First-principles data

tetragonal Ti$_{2}$Ag (space group I4/mmm), +2% uniaxial strain along [100], other dimensions held
functional: EAM (force field)
lowest q = 0 optical phonon frequency ν$_{opt}$ (minus sign if imaginary): 106.5 1/cm

orthorhombic NiCu$_{3}$Al$_{2}$ (space group Cmmm)
functional: EAM (force field)
remark: doubtful: it relaxed to a cell whose proportions differ from the given one's by over 8%
lowest q = 0 optical phonon frequency ν$_{opt}$ (minus sign if imaginary): 116.4 1/cm

tetragonal BaMnGe (space group P4/nmm), at 4 GPa
functional: GGA-PBEsol
lowest q = 0 optical phonon frequency ν$_{opt}$ (minus sign if imaginary): 75.74 1/cm

Ga4Te3Se (space group Pm)
functional: r²SCAN+D3(BJ)
lowest q = 0 optical phonon frequency ν$_{opt}$ (minus sign if imaginary): 49.85 1/cm

CsRbLi2I4 (space group Imm2), -1% biaxial strain in the (100) plane
functional: r²SCAN
lowest q = 0 optical phonon frequency ν$_{opt}$ (minus sign if imaginary): 11.75 1/cm
ε$_{∞}$ (isotropic average): 2.941
directionally averaged long-wavelength refractive index: 1.715

cubic Hf$_{2}$RuZn (space group Fm$\bar{3}$m)
functional: LDA
lowest q = 0 optical phonon frequency ν$_{opt}$ (minus sign if imaginary): 100.0 1/cm

tetragonal Cd$_{2}$GeSiN$_{4}$ (space group I$\bar{4}$)
functional: GAM
lowest q = 0 optical phonon frequency ν$_{opt}$ (minus sign if imaginary): 117.9 1/cm
ε$_{∞}$ (isotropic average): 6.060
directionally averaged long-wavelength refractive index: 2.462
n$_{e}$ − n$_{o}$: -0.051

hexagonal TeAsCl (space group P6$_{3}$mc), -2.4% uniaxial strain along [1-100]
functional: rVV10
lowest q = 0 optical phonon frequency ν$_{opt}$ (minus sign if imaginary): 26.41 1/cm

tetragonal Sc$_{2}$ZrAg$_{3}$ (space group P4/mmm)
functional: MACE-MPA-0 (machine-learned potential)
lowest q = 0 optical phonon frequency ν$_{opt}$ (minus sign if imaginary): 70.73 1/cm

orthorhombic Ca$_{2}$Pd$_{2}$Li (space group Immm)
functional: MACE-MPA-0 (machine-learned potential)
lowest q = 0 optical phonon frequency ν$_{opt}$ (minus sign if imaginary): 87.35 1/cm

hexagonal AuIrO$_{2}$ (space group P6$_{3}$/mmc)
functional: r²SCAN
lowest q = 0 optical phonon frequency ν$_{opt}$ (minus sign if imaginary): 34.08 1/cm

cubic TaIrSi (space group F$\bar{4}$3m)
functional: rev-vdW-DF2
lowest q = 0 optical phonon frequency ν$_{opt}$ (minus sign if imaginary): 198.1 1/cm